Computed values

formula & space group & system & theory & remark & result \\
\hline
Hf4AgPd3Cu4 & I4mm & - & HSE06 hybrid DFT & - & theoretical energy band gap 0.0 eV \\
(110)-oriented FeIr$_{2}$Rh surface & Pmm2 & 4.3 Å film & optB88-vdW & not the ground state & magnetic moment 0.7 μB/atom \\
NaSrTa2O6 & Cmmm & neutral O vacancy (site 1 of 3), 30-atom cell & r2SCAN meta-GGA & - & electronic density of states near the Fermi level (within about 0.4 eV) 0.204 states/eV per atom \\
(110)-oriented TaCoAl$_{2}$ surface & P4/mmm & 12.0 Å film & DFT (PBEsol) & - & electronic density of states near the Fermi level (within about 0.2 eV) 0.491 states/eV per atom; degree of spin polarisation around E$_{F}$ -11.30 %; maximum atom-resolved spin moment 0.560 Bohr magnetons \\
(001)-oriented Sr$_{2}$Ag surface & Pnma & 11.1 Å film & rev-vdW-DF2 & - & electronic density of states near the Fermi level (within about 0.2 eV) 0.587 states/eV per atom \\
TlCdSbBr6 & P312 & (11-20) surface, 14.3 Å film & r²SCAN+rVV10 & - & surface formation energy 0.2 J m⁻² \\
SrRuSi3 & I4mm & Al substituting for Si (4-fold site), 1 in 27 & r2SCAN meta-GGA & - & electronic density of states near the Fermi level (within about 0.4 eV) 0.476 states/eV per atom \\
RhB & P63/mmc & (10-10) surface, 11.6 Å film & r2SCAN meta-GGA & - & surface formation energy 2.5 J m⁻² \\